DFT results

CH₃O on F/Mo(321) at an F precoverage of 10.8 atoms/nm², 1.11 nm² of surface per periodic cell; optB88-vdW//rev-vdW-DF2 (remark: the same calculation in rev-vdW-DF2 missed its lab check on clean surfaces); ΔEf (vs. CH₄(g), H₂O(g), H₂(g)) -0.17 eV; ΔE_ads relative to the clean surface (positive = weaker adsorption) 0.75 eV
2L MoS₂ (R-type, AbA BcB → AbA CaC sliding), P = 1 GPa along the layer normal, ABC notation starting at the bottom, uppercase for anion sites; optB86b-vdW (remark: not checked against measurements; this method probably binds layers somewhat too strongly); interlayer slip barrier 21.52 meV per unit cell; interlayer sliding barrier per unit area 2.487 meV/Å^2
ferroelectric o-phase (Pca21) Hf₀.₅Zr₀.₅O₂ (001) layer between two grounded Ta-terminated TaN (111) contacts, 8 cation planes thick, ordered alloy, rock-salt TaN strained to fit the film, abrupt single-domain model, polarization counted from cubic fluorite, with 1/2 O removed for each outermost cation at its top interface; r2SCAN+rVV10 (remark: not checked against measurements; an electrode reconstructed); Δ[(φn,top + φn,bottom)/2] between polarization states (up − down) -0.79 eV; energy difference between polarization states (up minus down) 0.14 J m⁻²; V_top for equally stable P↑ and P↓ states (first order) -0.13 V
GaN, (Cd_Ga–Sc_Ga) defect complex, charge 0, spin 1/2, about Cs symmetry, nucleus: Sc with 4 N at 2.04 to 2.07 Å, part of the defect, 5.2 Å from the atom with the most spin; r2SCAN on HSE06 geometries (remark: not checked against measurements); nuclear quadrupole coupling constant of ⁴⁵Sc -8.81 MHz
Cu (space group Fm3̄m, #225), decohesion at a (100) layer of scandium atoms substituting for copper, 3.92 Sc atoms/nm² (1 per 4 primitive surface cells), charge-neutral supercell, cleaved between atomic layers 1.79 Å apart, Sc on the relaxed cleavage surface; r2SCAN meta-GGA; workfunction (of the face with Sc) 3.41 eV
C (space group Fd3̄m, #227), (Ge_C–Cᵢ) defect complex, charge +1, spin 1/2, about C1 symmetry, nucleus: C with 4 C at 1.47 to 1.58 Å, 2.24 Å from the atom with the most spin, mean of 2 alike; r2SCAN on HSE06 geometries; spin-up minus spin-down electron count in the atom's Voronoi cell 0.020 electrons
4H-SiC, Au_Si defect, 4H polytype, charge +1, spin 1, on the hexagonal site of Si, about Cs symmetry, nucleus: C with 4 Si at 1.88 to 1.89 Å, 2.92 Å from the atom with the most spin; PBEsol on HSE06 geometries (remark: the ground state is unsure); isotropic ¹³C hyperfine coupling constant 4.81 MHz; b(¹³C) (where A∥ = a + 2b) 1.81 MHz; spin-up minus spin-down electron count in the atom's Voronoi cell 0.034 electrons
AlH₂I adsorbed on the Al/Cu-terminated (101) surface of θ-CuAl₂; rev-vdW-DF2; shortest Al–Cu bond length between adsorbate and surface 2.42 Å; nearest-neighbour distance from adsorbate Al to surface Al 2.75 Å; shortest H–Al bond length between adsorbate and surface 1.77 Å; d_max(Al-H) within the adsorbate 1.75 Å; d(Al–I) in the adsorbate 2.51 Å
tetragonal perovskite TiPbO₃, Be_Ti defect, chemical potentials referenced to the elemental phases; HSE06 hybrid DFT (remark: a hybrid suits this metal reservoir poorly; not checked against measurements); defect formation energy at mid-gap 4.15 eV; thermodynamically stable charge state at EF = E_VBM + Eg/2 -2 e; energy of formation for net charge 0 with the electron chemical potential at the VBM 6.21 eV; energy of formation for net charge -2 with the electron chemical potential at the VBM 7.27 eV
SiH₃SiH₂SiH₂–H bond-breaking step Si₃H₈* → SiH₃SiH₂SiH₂* + H* on Si-terminated NbSi₂(101̄2) with 3.9 N(CH₃)₂ nm⁻² preadsorbed, 1.53 nm² of surface per periodic cell; optB88-vdW//rev-vdW-DF2 (remark: the same calculation in rev-vdW-DF2 missed its lab check on clean surfaces' barriers; an adsorbed state may be short-lived; it may split as it lands; the surface itself rearranges; the layer rearranges into a higher form than its reference, and a lower one may exist); reaction barrier measured from the adsorbed reactant 0.46 eV
Al₃Pd₂ (space group P3̄m1, #164), substrate-free layer, 1.17 nm thick, parallel to the (101̄0) plane, atomic layers: 10, termination: Al on both faces; PBEsol on rescaled r2SCAN geometries (remark: this method missed its lab check on elements' work functions); work function 4.03 eV
clean (111) surface of platinum, surface Pt atom (bonded to 9 Pt, and to N of the adsorbate; 0.2 Å above the adsorbate-free surface's top heavy atom) beside reacted NF3 (split into FN (on Pt) and 2 × F (on Pt)), coverage = 0.94/nm2; r2SCAN on r2SCAN+rVV10 geometries (remark: other products may be lower); ground-state Bader charge of Pt 0.30 e; net Bader charge of the core-ionized platinum atom, core-hole charge included 0.28 e
interstitial-type H defect near the interface of an orthorhombic Hf₀.₅Zr₀.₅O₂(100) layer on non-crystalline Al₂O₃, 0.2 Å inside o-Hf₀.₅Zr₀.₅O₂ from interface #2, 1 O neighbours at charge +1, 1 Al neighbours at charge -1; HSE06 hybrid DFT (remark: one site in one model; the H stays a proton, with its electrons on the stack's own atoms; this method missed its lab check); isotropic Zr-91 hyperfine coupling constant of the atom with the largest spin density, charge state 0 -237.7 MHz
amorphous 3:1:1 indium-gallium-zinc oxide, O atom (bonded to 3 In and 1 Zn; 2.38 Å from the defect) at an O vacancy (charge +2; the missing O was bonded to 2 In and 1 Ga; nearest metals Ga at 1.7 Å, In at 2.1 Å, In at 2.3 Å, In at 3.2 Å and Ga at 3.3 Å); r2SCAN meta-GGA (remark: not checked against measurements; a learned potential made the glass; without the cell's charged background, about 0.2 eV higher per unit of positive charge; with the core hole its sign may differ); ΔEB(O 1s, initial state) with respect to the pristine-film O average 0.71 eV; defect-induced initial-state shift in the O 1s binding energy of the same atom 0.46 eV
A-type La₂O₃, (Sr_La–V_O) defect complex, charge 0, spin 1/2, on the O site with 6 La at a mean 2.73 Å, about Cs symmetry, nucleus: La with 7 O at 2.36 to 2.72 Å, 6.18 Å from the atom with the most spin; r2SCAN on HSE06 geometries (remark: the isotropic part lacks core polarization); isotropic hyperfine constant a_iso of ¹³⁹La 11.3 MHz; lanthanum-139 axial hyperfine parameter b (with A∥ = a + 2b) 0.19 MHz
BiSbTe₃ (space group P2/m, #10), Ba_Bi defect, chemically ordered alloy; HSE06 hybrid DFT; nearest-neighbor Ba-Te distance (charge state -1) 3.33 Å; Ba dopant offset from the lattice site at q = -1 0.11 Å
amorphous In-Ga-Zn oxide (In:Ga:Zn = 4:2:3), O atom (bonded to 2 In, 1 Ga and 1 Zn; to 1 In, 1 Ga and 1 Zn without the defect; 3.39 Å from the defect) at an O vacancy (charge 0; the missing O was bonded to 1 In, 1 Ga and 1 Zn; nearest metals Ga at 1.7 Å, Zn at 1.9 Å, In at 2.4 Å, Zn at 3.0 Å and Zn at 3.5 Å); LAK on r2SCAN geometries (remark: such values missed their lab check; a learned potential made the glass); ¹⁷O quadrupolar coupling constant C_Q -2.18 MHz
monoclinic ZrO₂, (Ge_Zr–Hf_Zr) defect complex, charge -1, spin 1/2, about C1 symmetry, nucleus: O with 3 Zr at 2.09 to 2.17 Å, 2.58 Å from the atom with the most spin; HSE06 hybrid DFT (remark: this charge is never the stable one); ¹⁷O Fermi contact term -56.3 MHz; anisotropic ¹⁷O hyperfine coupling constant b (A∥ = a + 2b) -9.00 MHz; CQ(¹⁷O) 0.46 MHz; asymmetry parameter of the electric-field-gradient (EFG) tensor 0.75; spin-up minus spin-down electron count in the atom's Voronoi cell 0.070 electrons; s-projected spin magnetization within the atom's PAW sphere 0.007 electrons
abstraction YCl₃(g) + SiCl₃(g) → YCl₂(g) + SiCl₄(g); PBE0-D3(BJ)//ωB97X-D3(BJ) (remark: the same calculation in ωB97M-V missed its lab check on transition metals' reaction enthalpies); heat of reaction ΔH at 298 K 59.2 kJ mol⁻¹
reaction Rh(C2H4)2(Cp)* → Rh(C2H4)2* + (Cp)* on Rh(211) precovered with 1.7 (Cp) per nm², 1.78 nm² of surface per periodic cell; RPBE//rev-vdW-DF2 (remark: the saddle has no imaginary mode on a rigid slab; the search may have missed a lower arrangement of the layer; the saddle is mainly another motion than the bond's breaking; the top lies below the separated reactants or products); transition-state energy relative to the gas-phase reactant 0.71 eV
CH₂CH₂N(CH₂)CH₂* → CH₂CHN(CH₂)CH₂* + H* on the Al-terminated Ni₂Al₃(101̄1) surface; optB88-vdW//rev-vdW-DF2 (remark: the same calculation in rev-vdW-DF2 missed its lab check); reaction barrier measured from the adsorbed reactant 1.01 eV
formation of Re(SiCl₃)Cl₄ from ReCl₅ and SiCl₂ via gas-phase insertion; ωB97X-D3(BJ); first reactant's reacting Re–Cl bond length 2.29 Å; first-reactant Mayer bond order for the Re–Cl bond that undergoes reaction 1.04; Hirshfeld stockholder charge of the first reactant's rhenium atom 0.46 e
Si dangling bond (backed by two C and one N) with P substituted for the Si, near the interface of nitrided SiO₂ on 4H-SiC(112̄0), depth 0.7 Å in 4H-SiC, interface 1; r2SCAN meta-GGA (remark: one site in one model; shallow levels aren't counted); stable charge state q at EF = EV (4H-SiC) 1 e; equilibrium charge state at EF = EC in 4H-SiC 0.00 e
SiCl(OCH₃)₂(CH₂CH₂CH₃)···Si(OCH₃)(OSiH₃)₃ product complex formed from Si(OCH₃)₃(CH₂CH₂CH₃) and SiCl(OSiH₃)₃ in the gas phase, singlet; second reactant: a molecular model of a chloride; surface modeled: silica; PW6B95-D3(BJ)//ωB97X-D3(BJ) (remark: not checked against measurements); enthalpy relative to the separated reactants at 298 K -53.0 kJ mol⁻¹